Calculated properties

When LiBe2InTe4 [I-4] is calculated with PBEsol-1/2, the direct–fundamental bandgap difference ΔE_g (PBEsol-1/2) is 0.02 eV.